DFT results

HfPbRb₂Te₄ (P2/m, no. 10) by HSE06 -> calculated least direct gap 1.00 eV, calculated band gap with spin-orbit coupling 0.75 eV, calculated least direct gap with spin-orbit coupling 0.84 eV
InAu₂CuO₆ (C2/c, no. 15) by HSE06 -> calculated least direct gap 2.10 eV, calculated band gap with spin-orbit coupling 1.83 eV, calculated least direct gap with spin-orbit coupling 2.04 eV
IrAgF₅ (C2/c, no. 15) by r2SCAN -> calculated least direct gap 0.56 eV
AsI₃ (R-3, no. 148) by HSE06 -> calculated least direct gap 2.88 eV, calculated band gap with spin-orbit coupling 2.45 eV, calculated least direct gap with spin-orbit coupling 2.63 eV; vs measured: band gap = 2.08 eV (293 K, indirect, optical absorption)
WRbCs₂F₆ (Fm-3m, no. 225) by HSE06 -> calculated least direct gap 2.88 eV
Zn₂SeO₃Cl₂ (P2₁/c, no. 14) by HSE06 -> calculated least direct gap 5.67 eV, calculated band gap with spin-orbit coupling 5.66 eV
U₂Tl₃LiSe₆ (C2/m, no. 12) by HSE06 -> calculated least direct gap 1.87 eV
Sn₃MgCl₈ (C222, no. 21) by HSE06 -> calculated least direct gap 2.43 eV, calculated band gap with spin-orbit coupling 2.27 eV, calculated least direct gap with spin-orbit coupling 2.30 eV
Na₅GeAs₃ (P2₁/c, no. 14) by r2SCAN -> calculated least direct gap 1.11 eV
C₁₀H₇O₅W (P-1, no. 2) by r²SCAN+rVV10 -> calculated least direct gap 2.19 eV, calculated band gap with spin-orbit coupling 2.14 eV
HgMnF2 (R-3m) by HSE06 -> calculated least direct gap 1.44 eV
Cd2GeP4 (Pnma) by HSE06 -> calculated least direct gap 1.64 eV, calculated band gap with spin-orbit coupling 1.26 eV